{"formula": "Ca2NiAuIn4", "sg": "Amm2, No. 38", "xc": "MACE-MPA-0 (machine-learned potential)", "formation energy per atom [eV per atom]": -0.45}
{"formula": "YHfCu4Al2", "sg": "P-6m2", "xc": "MACE-MPA-0 (machine-learned potential)", "formation energy per atom [eV per atom]": -0.34}
{"formula": "TiW2N3", "sg": "R32, No. 155", "xc": "DFT (r2SCAN)", "formation energy per atom [eV per atom]": -0.90}
{"formula": "BaScCu2Ge2", "sg": "P-3m1, No. 164", "xc": "PET-OMat-S (machine-learned potential)", "formation energy per atom [eV per atom]": -0.55}
{"formula": "TaMoPd2", "sg": "Cmmm, No. 65", "xc": "MS-B86bl", "formation energy per atom [eV per atom]": -0.21}
{"formula": "FeNi5", "sg": "P-62m, No. 189", "xc": "DFT (r2SCAN)", "formation energy per atom [eV per atom]": -0.04}
{"formula": "C2H3CuClN", "sg": "P21/m, No. 11", "xc": "DFT (r2SCAN)", "remark": "doubtful: it includes the strain energy of another functional's geometry", "formation energy per atom [eV per atom]": -0.13}
{"formula": "Zr2Zn3Si", "sg": "Pmm2, No. 25", "xc": "SevenNet-0 (machine-learned potential)", "formation energy per atom [eV per atom]": -0.42}
{"formula": "Zn5S4Te", "sg": "I-4, No. 82", "xc": "OFR2", "remark": "doubtful: it includes the strain energy of another functional's geometry", "formation energy per atom [eV per atom]": -0.80}
{"formula": "Sc3GaSe4Te2", "sg": "C2, No. 5", "xc": "DFT (r2SCAN)", "formation energy per atom [eV per atom]": -1.37}
{"formula": "TiIrGe", "sg": "P-6m2, No. 187", "xc": "rVV10", "remark": "doubtful: it includes the strain energy of another functional's geometry", "formation energy per atom [eV per atom]": -0.63}
{"formula": "K2AgSbO4", "sg": "I-4, No. 82", "xc": "PBEsol+D3", "formation energy per atom [eV per atom]": -1.28}
{"formula": "MgHg2ZnS4", "sg": "P3m1", "xc": "MS-PBEl", "remark": "doubtful: it includes the strain energy of another functional's geometry", "formation energy per atom [eV per atom]": -0.56}
{"formula": "LiCaBN2", "sg": "I-4m2", "xc": "RPA@r2SCAN", "formation energy per atom [eV per atom]": -1.02}
{"formula": "Mg2Zn3S4Te", "sg": "R3m, No. 160", "xc": "MACE-MPA-0 (machine-learned potential)", "formation energy per atom [eV per atom]": -0.88}
{"formula": "KNaTeBr6", "sg": "P312, No. 149", "xc": "r2SCAN+D3(BJ)-ATM", "formation energy per atom [eV per atom]": -1.25}
{"formula": "RuMo3C2N2", "sg": "P-3m1, No. 164", "xc": "DFT (r2SCAN)", "formation energy per atom [eV per atom]": -0.21}
{"formula": "CaHgBr2", "sg": "R-3m, No. 166", "xc": "DFT (PBEsol)", "formation energy per atom [eV per atom]": -1.55}
{"formula": "Zr2SiGeO8", "sg": "I-4m2, No. 119", "xc": "rVV10", "formation energy per atom [eV per atom]": -3.02}
{"formula": "Cd4ZnSe5", "sg": "I-4m2, No. 119", "xc": "optB88-vdW", "formation energy per atom [eV per atom]": -0.61}
{"formula": "BaPd2Si", "sg": "R-3m", "xc": "SevenNet-l3i5 (machine-learned potential)", "formation energy per atom [eV per atom]": -0.68}
{"formula": "TiWSi2C4", "sg": "P3m1, No. 156", "xc": "r2SCAN+SOC", "formation energy per atom [eV per atom]": -0.05}
{"formula": "NbWVC3", "sg": "Cm, No. 8", "xc": "hybrid DFT (HSE06)", "remark": "doubtful: it includes the strain energy of another functional's geometry", "formation energy per atom [eV per atom]": -0.16}
{"formula": "W2Nb2S4Te3Se", "sg": "Pm", "xc": "hybrid DFT (HSE06)", "remark": "doubtful: it includes the strain energy of another functional's geometry", "formation energy per atom [eV per atom]": -0.68}
{"formula": "RhPtZnSn", "sg": "Pmmm", "xc": "DFT (r2SCAN)", "formation energy per atom [eV per atom]": -0.46}
{"formula": "ZnGaPS", "sg": "R3m, No. 160", "xc": "DFT (r2SCAN)", "formation energy per atom [eV per atom]": -0.74}
{"formula": "PtNiGeSi", "sg": "Pmc21, No. 26", "xc": "DFT (PBEsol)", "formation energy per atom [eV per atom]": -0.52}
{"formula": "K2MgCdSb2", "sg": "P-4m2, No. 115", "xc": "vdW-DF-C09", "formation energy per atom [eV per atom]": -0.56}
{"formula": "CaLaAuGa", "sg": "F-43m, No. 216", "xc": "MS-PBEl", "formation energy per atom [eV per atom]": -0.67}
{"formula": "TiVW2N4", "sg": "Pmm2, No. 25", "xc": "DFT (LDA)", "remark": "doubtful: it includes the strain energy of another functional's geometry", "formation energy per atom [eV per atom]": -1.46}
{"formula": "Al2Se2S", "sg": "Cm, No. 8", "xc": "PBEsol+D3(BJ)", "remark": "doubtful: it includes the strain energy of another functional's geometry", "formation energy per atom [eV per atom]": -0.95}
{"formula": "Na2Fe2OSe2", "sg": "I4/mmm, No. 139", "xc": "WC", "formation energy per atom [eV per atom]": -0.85}